tetragonal RbCdAs (P4/nmm); a fit to the RPA's screening (on r²SCAN's bands); inverse range of the dielectric screening: 1.14 Å⁻¹
orthorhombic ScInAl$_2$O$_6$ (Pna2$_1$); a fit to the RPA's screening (on r²SCAN's bands); inverse range of the dielectric screening: 1.43 Å⁻¹
monoclinic Ba$_5$Nb$_2$O$_9$(O$_2$) (C2/c); a fit to the RPA's screening (on r²SCAN's bands); inverse range of the dielectric screening: 1.37 Å⁻¹
B6O3N4 (P-62m); a fit to the RPA's screening (on r²SCAN's bands); inverse range of the dielectric screening: 1.34 Å⁻¹
monoclinic SiTeS (P2$_1$/c); a fit to the RPA's screening (on r²SCAN's bands); inverse range of the dielectric screening: 1.18 Å⁻¹
LaMgSiPS6 (R3); a fit to the RPA's screening (on r²SCAN's bands); inverse range of the dielectric screening: 1.23 Å⁻¹
monoclinic Hg$_3$ZnF$_4$ (P2$_1$/c); a fit to the RPA's screening (on r²SCAN's bands); inverse range of the dielectric screening: 1.27 Å⁻¹
In2AlAs3 (Cmc21); a fit to the RPA's screening (on r²SCAN's bands); inverse range of the dielectric screening: 1.16 Å⁻¹
trigonal Sr$_3$Ga$_3$Ge$_2$TaO$_{14}$ (P321); a fit to the RPA's screening (on r²SCAN's bands); inverse range of the dielectric screening: 1.39 Å⁻¹
half-Heusler TaIrGe; a fit to the RPA's screening (on r²SCAN's bands); inverse range of the dielectric screening: 1.43 Å⁻¹
KTh2O2Te2Cl (P4/nmm); a fit to the RPA's screening (on r²SCAN's bands); inverse range of the dielectric screening: 1.26 Å⁻¹
triclinic Tl$_2$HgCdInTa$_3$O$_{14}$ (P$\bar{1}$); a fit to the RPA's screening (on r²SCAN's bands); inverse range of the dielectric screening: 1.37 Å⁻¹
tetragonal SrAgSeF (P4/nmm); a fit to the RPA's screening (on r²SCAN's bands); inverse range of the dielectric screening: 1.31 Å⁻¹
hexagonal MgWN$_2$ (P6$_3$/mmc); a fit to the RPA's screening (on r²SCAN's bands); inverse range of the dielectric screening: 1.50 Å⁻¹
monoclinic ZnSc$_3$InGa$_4$TiO$_{15}$ (C2/m); a fit to the RPA's screening (on r²SCAN's bands); inverse range of the dielectric screening: 1.39 Å⁻¹
orthorhombic K$_2$HfGeO$_5$ (Cmcm); a fit to the RPA's screening (on r²SCAN's bands); inverse range of the dielectric screening: 1.39 Å⁻¹
Na2PdSe2 (Immm); a fit to the RPA's screening (on r²SCAN's bands); inverse range of the dielectric screening: 1.16 Å⁻¹
Zn8In3Ga5O20 (P1); a fit to the RPA's screening (on r²SCAN's bands); inverse range of the dielectric screening: 1.41 Å⁻¹
cubic MgCd$_3$S$_4$ (P$\bar{4}$3m); a fit to the RPA's screening (on r²SCAN's bands); inverse range of the dielectric screening: 1.22 Å⁻¹
LiSrGaN2 (P21/c); a fit to the RPA's screening (on r²SCAN's bands); inverse range of the dielectric screening: 1.34 Å⁻¹
monoclinic K$_2$HgCdF$_6$ (P2$_1$/c); a fit to the RPA's screening (on r²SCAN's bands); inverse range of the dielectric screening: 1.38 Å⁻¹
orthorhombic CaY$_2$Te$_4$ (Pnma); a fit to the RPA's screening (on r²SCAN's bands); inverse range of the dielectric screening: 1.14 Å⁻¹
orthorhombic CuAlTe$_2$ (copper aluminum ditelluride) (Pmc2$_1$); a fit to the RPA's screening (on r²SCAN's bands); inverse range of the dielectric screening: 1.18 Å⁻¹
tetragonal K$_8$Tl$_3$MgNbO$_3$F$_{12}$ (I4mm); a fit to the RPA's screening (on r²SCAN's bands); inverse range of the dielectric screening: 1.29 Å⁻¹